First-principles data

* orthorhombic PtSi (Pnma), (010)-oriented surface, 5.4 Å film: optB88-vdW (remark: doubtful: it includes the strain energy of another functional's geometry) surface energy per unit area 1.62 J/m²
* zinc-blende BeS (F-43m), (110) surface, 5.2 Å film: DFT (PBEsol) (remark: doubtful: it includes the strain energy of another functional's geometry) surface energy per unit area 0.81 J/m²
* half-Heusler YAuSn (F-43m), (110)-oriented surface, 7.0 Å film: DFT (PBEsol) surface energy per unit area 1.39 J/m²
* trirutile CoSb2O6, (100)-oriented surface, 7.0 Å film: SevenNet-l3i5 (machine-learned potential) surface energy per unit area 1.03 J/m²
* Cu (Fm-3m), (001) surface, 5.3 Å film: DFT (PBE) (remark: doubtful: it includes the strain energy of another functional's geometry) surface energy per unit area 1.47 J/m²; vs experimental value: Cu (fcc, Fm-3m): mean surface energy = 1.75 J/m²
* rock-salt TiN (Fm-3m), (001) surface, 10.6 Å film: PET-OMAD-S (machine-learned potential) surface energy per unit area 1.38 J/m²
* chalcopyrite AgGaS2, (110)-oriented surface, 8.0 Å film: DFT (PBEsol) surface energy per unit area 0.44 J/m²
* ottemannite Sn2S3 (Pnma), (010) surface, 5.7 Å film: PET-OMat-S (machine-learned potential) surface energy per unit area 0.31 J/m²
* Al3As2Sb (P3m1), (11-20) surface, 8.3 Å film: PET-OMat-S (machine-learned potential) surface energy per unit area 0.58 J/m²
* IrPtSi2 (Pmn21), (100)-oriented surface, 5.3 Å film: DFT (PBEsol) surface energy per unit area 2.13 J/m²
* LiSrSb (Pnma), (010)-oriented surface, 7.1 Å film: PET-OMAD-S (machine-learned potential) surface energy per unit area 0.68 J/m²
* CdAs (Pbca), (001)-oriented surface, 8.2 Å film: SevenNet-l3i5+D3(BJ) (machine-learned potential) surface energy per unit area 0.60 J/m²
* hcp Ni, (0001)-oriented surface, 18.4 Å film: revPBE (remark: doubtful: it includes the strain energy of another functional's geometry) surface energy per unit area 1.68 J/m²; vs experimental value: Ni (Fm-3m): mean surface energy = 2.385 J/m² (high temperature, printed temperature unit doubtful)
* TiO2-II, (010)-oriented surface, 11.2 Å film: SCAN (remark: doubtful: it includes the strain energy of another functional's geometry) surface energy per unit area 1.19 J/m²; vs experimental value: TiO2 (rutile, P42/mnm): mean surface energy = 2.2 J/m² (surface enthalpy)
* rock-salt YAs (Fm-3m), (001) surface, 11.7 Å film: DFT (PBE) surface energy per unit area 0.65 J/m²
* α-quartz SiO2 (P3221), (0001)-oriented surface, 11.0 Å film: PBEsol+D3(BJ) (remark: doubtful: it includes the strain energy of another functional's geometry) surface energy per unit area 2.41 J/m²; vs experimental value: SiO2 (quartz, P3121): mean surface energy = 0.78 J/m² (powder)